crystal  symmetry  case  experimental value  theory  refractive index at 589 nm with excitons
SnSi5N8  F-43m  -  -  HSE06+BSE  2.355
BaAl2HfO6  R32  -  -  G0W0+BSE  2.082
Pb3Sc4O9  R3  -  -  HSE06+BSE  2.591
La3Ga5SnO14  P321  under biaxial strain of -3% in the (0001) plane, other dimensions fixed  -  HSE06+BSE  1.987
In6WO12  R-3  -  -  G0W0+BSE  2.265
cubic ScPb2TaO6  Fm-3m  at 12 GPa  ScPb2TaO6 (perovskite) at ambient pressure: refractive index = 2.589 (single crystal, at 457 nm, prism critical angle)  HSE06+BSE  2.656
Sr3In3Ge2TaO14  P321  -  -  HSE06+BSE  1.991
CaAl2S4  I422  -  -  G0W0+BSE  2.335
CdAl2O4  Imma  -  -  HSE06+BSE  1.895
CdGe2O5  P-1  -  -  HSE06+BSE  2.004
Sr2ZnO2I2  C2/m  -  -  HSE06+BSE  2.248
CdSiO3  R-3  at the lattice parameters of ZnSiO3  unstrained CdSiO3 (orthorhombic): refractive index = 1.739 (at 589 nm, single value listed)  HSE06+BSE  1.867
Li2SrPH  Cmcm  -  -  G0W0+BSE  2.729
Ca3Al3Sn2SbO14  P321  -  -  HSE06+BSE  1.884
GaSiO3  P-31m  [1-100]–[0001] shear strain: +2.25%  -  G0W0+BSE  1.826
MgAl2GeO6  R3  at the lattice parameters of MgAl2SnO6  -  HSE06+BSE  1.923
wurtzite MgTe  -  -  -  HSE06+BSE  2.742
La2ScAlO6  C2/m  -  -  HSE06+BSE  2.134
Sn3Si3N8  Pm  -  -  HSE06+BSE  2.271
ordered Ge1.5Si1.5N4  R3  under biaxial strain of +0.75% in the (0001) plane  -  G0W0+BSE  2.258
Yb2O2S  P-3m1  at 6 GPa  -  HSE06+BSE  2.332
CdSc2O4  Fd-3m  at 4 GPa  -  HSE06+BSE  2.079
H4GeNCl3  R3  -  -  HSE06+BSE  2.297
Zn3Al2Se6  R3  -  -  G0W0+BSE  2.612